DFT results

With PBEsol, we obtain for CoFe [C2/m] (-1.5% biaxial strain in the (001) plane) a longest distance from Co to its first shell of neighbours of 2.430 Å and a strain normal to the (001) plane of 1.290 %.
Calculations on SiCoGe [Pnma] (-1% uniaxial strain along [010]) with r2SCAN yield a longest distance from Co to its first shell of neighbours of 2.545 Å and a mean transverse strain of 0.334 %.
With PBEsol, we obtain for FeCoSi [Pnma] (+1.2% biaxial strain in the (010) plane) a longest distance from Co to its first shell of neighbours of 2.744 Å and a strain normal to the (010) plane of -0.925 %.
With PBEsol, we obtain for MnCo2Zn3 [#65] (+0.5% (001) biaxial strain) a longest distance from Co to its first shell of neighbours of 2.578 Å and a strain normal to the (001) plane of -0.709 %.
Calculations on Fe2CoMn3 [#10] (-0.5% (010) biaxial strain) with PBEsol yield a longest distance from Co to its first shell of neighbours of 2.438 Å and a strain normal to the (010) plane of 0.249 %.
With r2SCAN, we obtain for W2Co2NiRh [#5] (-1.6% (001) biaxial strain) a longest distance from Co to its first shell of neighbours of 2.663 Å and a strain normal to the (001) plane of 1.151 %.
Calculations on MoRu4Co3 [#35] (P = 4.5 GPa) with r2SCAN yield a longest distance from Co to its first shell of neighbours of 2.700 Å and a change in volume of -1.602 %.
With r2SCAN, we obtain for Mg2ZnCoF8 [#2] a longest distance from Co to its first shell of neighbours of 2.063 Å.